Compound  System  Functional  Remark  Result
gaseous TiCl3(NHtBu)  name: (tert-butylamido)trichlorotitanium  binary-encounter-Bethe (BEB) theory on G0W0 levels//ωB97X-D3(BJ)  not checked against measurements  maximum total electron-impact ionization cross section 27.4 Å²; energy of the electron-impact ionisation cross-section maximum 72 eV
gaseous ZnMeCl  name: chloro(methyl)zinc  binary-encounter-Bethe (BEB) theory on G0W0 levels//ωB97X-D3(BJ)  this method missed its lab check  maximum total electron-impact ionization cross section 9.55 Å²
gaseous Cr(acac)  name: (acetylacetonato)chromium  binary-encounter-Bethe (BEB) theory on G0W0 levels//ωB97X-D3(BJ)  not checked against measurements  maximum total electron-impact ionization cross section 21.4 Å²; energy of the electron-impact ionisation cross-section maximum 80 eV
gaseous GeOI  name: iodooxogermanium  binary-encounter-Bethe (BEB) theory on G0W0 levels//ωB97X-D3(BJ)  this method missed its lab check  maximum total electron-impact ionization cross section 10.1 Å²
gaseous HCS  name: thioformyl radical  binary-encounter-Bethe (BEB) theory on G0W0 levels//ωB97X-D3(BJ)  this method missed its lab check  maximum total electron-impact ionization cross section 6.05 Å²
gaseous GeMe(OMe)3  name: trimethoxy(methyl)germane  binary-encounter-Bethe (BEB) theory on Hartree-Fock orbitals with an ωB97M-V threshold  this method missed its lab check  maximum total electron-impact ionization cross section 18.1 Å²
gaseous Si(allyl)Cl3  name: (allyl)trichlorosilane  binary-encounter-Bethe (BEB) theory on G0W0 levels//ωB97X-D3(BJ)  this method missed its lab check  maximum total electron-impact ionization cross section 20.5 Å²
gaseous ZnCl(NC4H8)  name: chloro(pyrrolidino)zinc  binary-encounter-Bethe (BEB) theory on G0W0 levels//ωB97X-D3(BJ)  this method missed its lab check  maximum total electron-impact ionization cross section 19.3 Å²